Calculated properties

formula & space group & lab value & method & result \\
\hline
HgGaBr & P3m1, no. 156 & - & r²SCAN+rVV10 & volume 28.3 Å3/atom \\
Sc$_3$Pd$_2$Ag & P4/mmm, no. 123 & - & DFT (r2SCAN) & unscreened Drude plasma energy 5.80 eV; minimum Drude plasma frequency over polarization directions 4.93 eV; lowest-energy plasmon 11.60 eV; Q$_{LSP}$ (−ε′/ε″) at 633 nm 0.79; solar absorptivity of the opaque material 38 %; light transmittance τ$_v$ of a 10 nm layer 58 % \\
Y$_4$Ni$_3$Pt & Pm, no. 6 & - & DFT (r2SCAN) & shear modulus G 22.8 GPa; Young modulus 62.9 GPa; Poisson's coefficient ν 0.38; crystal density 7.30 g/cm^3; bulk modulus (K) 84.7 GPa; universal anisotropic index 1.8 \\
Na4OsH6 & R-3c & - & DFT (r2SCAN) & electron effective mass m$_n$* (density of states) 1.1 m0; effective density of states in the conduction band at room temperature 3.1e+19 per cm³; energy distance from the lowest conduction band to the next 0.00 eV; hole eff. mass 9.3 m0; density-of-states mass m$_d$* for holes 20 m0; N$_v$ at room temperature 2.2e+21 per cm³ \\
x-C2S & P2$_1$/c, no. 14 & Ca2SiO4 (phase not stated): Young's modulus = 140 GPa; Ca2SiO4 (β (larnite), P21/c): density = 3.326 g/cm³ (single crystal, single-crystal diffraction) & DFT (r2SCAN) & shear modulus G 26.1 GPa; Young modulus 70.5 GPa; Poisson's coefficient ν 0.35; crystal density 2.88 g/cm^3; bulk modulus (K) 65.0 GPa; universal anisotropic index 4.1 \\
C16H14I2N2 & P21/c & - & r²SCAN+rVV10 & conduction-band effective mass at 20° from [101] 2.7 m0; b-axis electron effective mass 3.9 m0 \\
LaNiAsO & P4/nmm, no. 129 & - & DFT (r2SCAN) & O-site V$_{zz}$ 0.95 ×10²¹ V/m²; O-site field-gradient asymmetry parameter 0.00; absolute value of eQV_zz/h at the oxygen nucleus 0.591 MHz; O NQR frequency ν$_{NQR}$ (highest line) 0.177 MHz \\
SrLa$_2$In$_2$ & P4/mbm, no. 127 & - & DFT (r2SCAN) & volume 35.3 Å3/atom \\
GaAlSe$_2$ & I4/mcm, no. 140 & - & DFT (r2SCAN) & crystal density 4.43 g/cm^3 \\
monoclinic Rb₃NaPu₂Se₆ & C2/m & - & r²SCAN+rVV10 & electron effective mass m$_n$* (density of states) 13 m0; effective density of states in the conduction band at room temperature 1.2e+21 per cm³; energy separation to the next conduction band of the same spin 0.04 eV; hole eff. mass 7.0 m0; density-of-states mass m$_d$* for holes 5.6 m0; N$_v$ at room temperature 3.3e+20 per cm³ \\
ZrPtCu$_4$ & F$\bar{4}$3m, no. 216 & - & DFT (r2SCAN) & mean Bader charge on zirconium atoms 1.76 e; mean Bader charge on platinum atoms -1.09 e; mean Bader charge on copper atoms -0.17 e \\
Ba$_3$Zn$_3$Ga$_2$ & Cmcm, no. 63 & - & DFT (r2SCAN) & formation energy from the elements -0.33 eV per atom \\